Task: estimate the HSE12s result for intermetallic Ag7Cu2(100) (C2/m, No. 12) (8.6 Å film) (remark: doubtful: it includes the strain energy of another functional's geometry).
Answer: surface energy 0.98 J/m2

Q: What does r2SCAN meta-GGA give for intermetallic Sr2RhGa6(10-10) (P-3m1, No. 164) (5.2 Å film) (remark: doubtful: it includes the strain energy of another functional's geometry)?
A: The surface energy is 0.54 J/m2.

Q: What does SevenNet-0 (machine-learned potential) give for the (001) surface of SrMgAu (Pnma) (13.4 Å film)?
A: The surface energy is 0.41 J/m2.

Task: estimate the DFT (PBEsol) result for intermetallic Ti2W3(0001) (R-3m, No. 166) (13.7 Å film).
Answer: surface energy 2.83 J/m2

Q: What does r2SCAN meta-GGA give for the (110) surface of CaZnP (C2/m) (3.7 Å film)?
A: The surface energy is 0.98 J/m2.

Q: What does HSE06 hybrid DFT give for intermetallic AuAg2Sn(100) (I-4m2, No. 119) (4.3 Å film) (remark: doubtful: it includes the strain energy of another functional's geometry)?
A: The surface energy is 0.67 J/m2.

Task: estimate the HSE06 hybrid DFT result for the (101) surface of SrNi4Sn2 (I4/mcm) (10.9 Å film) (remark: doubtful: it includes the strain energy of another functional's geometry).
Answer: surface energy 1.20 J/m2

Task: estimate the DFT (PBEsol) result for Ga3NP2(100) (I-4m2, No. 119) (5.5 Å film).
Answer: surface energy 0.98 J/m2

Q: What does BEEF-vdW give for intermetallic Zr3Rh2NiGa3(10-10) (P-62m, No. 189) (12.3 Å film) (remark: doubtful: it includes the strain energy of another functional's geometry)?
A: The surface energy is 1.93 J/m2.

Task: estimate the MACE-MPA-0 (machine-learned potential) result for intermetallic MnNi2(001) (I4_1/amd, No. 141) (16.2 Å film).
Answer: surface energy 2.01 J/m2

Q: What does HSE06 hybrid DFT give for the (100) face of francium cadmium phosphide FrCdP (P4/nmm, No. 129) (9.0 Å film)?
A: The surface energy is 0.36 J/m2.

Q: What does BEEF-vdW give for the (001) face of barium iridium oxide Ba2IrO3 (Immm, No. 71) (13.3 Å film) (remark: doubtful: it includes the strain energy of another functional's geometry)?
A: The surface energy is 0.51 J/m2.

Task: estimate the DFT (PBEsol) result for the (11-20) surface of Ir3Zn (P-6m2) (6.8 Å film).
Answer: surface energy 2.84 J/m2

Q: What does SOGGA give for the (0001) face of rhodium platinum antimonide RhPt3Sb8 (R-3, No. 148) (7.4 Å film)?
A: The surface energy is 1.20 J/m2.

Q: What does MACE-MPA-0 (machine-learned potential) give for the (010) face of copper manganese bismuth selenide CuMnBiSe3 (P2_1/m, No. 11) (7.8 Å film) (remark: not the ground state)?
A: The surface energy is 0.13 J/m2.

Q: What does OFR2 give for intermetallic Mg4YCu2(10-11) (R-3m, No. 166) (12.2 Å film) (remark: doubtful: it includes the strain energy of another functional's geometry)?
A: The surface energy is 1.01 J/m2.

Task: estimate the HSE06 hybrid DFT result for Rb2KOCl(100) (Cmcm, No. 63) (4.1 Å film).
Answer: surface energy 0.17 J/m2

Q: What does DFT (PBEsol) give for intermetallic Nb2Al3(001) (C2/m, No. 12) (14.3 Å film)?
A: The surface energy is 2.94 J/m2.

Q: What does r²SCAN+rVV10 give for the (11-20) surface of Pt2NiSi4 (R-3m) (9.4 Å film)?
A: The surface energy is 1.64 J/m2.

Q: What does DFT-LDA give for In2AsSb(100) (P4/nmm, No. 129) (8.5 Å film) (remark: doubtful: it includes the strain energy of another functional's geometry)?
A: The surface energy is 0.50 J/m2.

Task: estimate the DFT-LDA result for the (100) surface of YNi2Sb2 (P4/nmm) (8.7 Å film) (remark: doubtful: it includes the strain energy of another functional's geometry).
Answer: surface energy 1.03 J/m2

Q: What does PBEsol+D3(BJ) give for the (11-20) face of rubidium lithium tin chloride RbLiSnCl6 (P312, No. 149) (13.0 Å film) (remark: doubtful: it includes the strain energy of another functional's geometry)?
A: The surface energy is 0.48 J/m2.

Q: What does DFT-LDA give for the (10-11) face of lanthanum manganese tin germanide LaMn6Sn4Ge2 (P6/mmm, No. 191) (4.1 Å film) (remark: doubtful: it includes the strain energy of another functional's geometry)?
A: The surface energy is 1.52 J/m2.

Q: What does r²SCAN+SOC give for intermetallic BaPd2Ga(11-20) (R-3m, No. 166) (8.8 Å film)?
A: The surface energy is 0.87 J/m2.

Task: estimate the DFT (PBEsol) result for the (110) surface of W4Mo4Cr (Fmmm) (8.0 Å film).
Answer: surface energy 3.64 J/m2

Task: estimate the MACE-MPA-0 (machine-learned potential) result for BaSr2CaSb2O(100) (I4mm, No. 107) (7.4 Å film).
Answer: surface energy 0.57 J/m2

Task: estimate the HSE06 hybrid DFT result for the (010) surface of CrPtNi3 (C2/m) (5.4 Å film) (remark: doubtful: it includes the strain energy of another functional's geometry).
Answer: surface energy 2.31 J/m2

Task: estimate the MACE-MPA-0 (machine-learned potential) result for the (100) face of magnesium iridium silicide Mg2Ir2Si (P4/mbm, No. 127) (9.1 Å film).
Answer: surface energy 1.70 J/m2

Q: What does HSE06 hybrid DFT give for the (101) surface of YB4 (P4/mbm) (6.9 Å film) (remark: doubtful: it includes the strain energy of another functional's geometry)?
A: The surface energy is 2.45 J/m2.

Q: What does PBEsol+D3 give for In3Al2As4Sb(010) (Imm2, No. 44) (6.4 Å film) (remark: doubtful: it includes the strain energy of another functional's geometry)?
A: The surface energy is 0.82 J/m2.

Q: What does HSE06 hybrid DFT give for Ag2Ga2SSe3(100) (C2, No. 5) (5.4 Å film)?
A: The surface energy is 0.64 J/m2.

Task: estimate the r²SCAN+SOC result for the (100) face of gadolinium ruthenium silicide GdRuSi (P4/nmm, No. 129) (4.2 Å film) (remark: doubtful: it includes the strain energy of another functional's geometry).
Answer: surface energy 1.67 J/m2